Calculated properties

Formula  Symmetry  Functional  Volume [A^3/atom]
Pd25Ge9  P-3  DFT-r2SCAN  14.9
In4Ge4O13F  F-43m  DFT-r2SCAN  10.8
Ag2Zn2Fe(PO4)3  C2/c  r²SCAN+U  11.1
orthorhombic CaNbO3  -  DFT-HSE06  12.2
Na2BiSbSe4  C2  DFT-r2SCAN  27.3
GaAlSb2  P-4m2  r²SCAN+rVV10  28.8
LiPtO(AsO4)  P-1  DFT-r2SCAN  11.1
Zr2C (dizirconium carbide)  R-3m  DFT-r2SCAN  17.4
ScMo2B6  R-3m  DFT-r2SCAN  9.3
Cs3WSbTe3  Pnma  r²SCAN+rVV10  44.9
CaCr3O4  Pm-3n  r²SCAN+U  11.4
Al4Rh2O9  C2/m  DFT-HSE06  9.4